initially bare TiN(100), then modified (N replaced by 3 Cl: 2.8 per nm²), recoil ejection of TiCl2 from the surface, kick along the outward normal to the group TiCl2 as a whole with ligands that it shared with its neighbours, which has 3 Ti-N and 5 Cl-Ti bonds to the surface and whose Ti lies 2.69 Å below the highest atom, 0.71 nm² cell at 0 K, one trajectory after a recoil of 11.29 eV
functional: r²SCAN molecular dynamics
normal component of the TiCl₂ kinetic energy after 13.69 fs: 9.38 eV
normal component of the TiCl₂ kinetic energy after 27.9 fs: 6.95 eV
normal component of the TiCl₂ kinetic energy after 43.75 fs: 4.99 eV
normal component of the TiCl₂ kinetic energy after 60.03 fs: 3.72 eV
normal component of the TiCl₂ kinetic energy after 84.21 fs: 2.80 eV
normal component of the TiCl₂ kinetic energy after 108.21 fs: 2.46 eV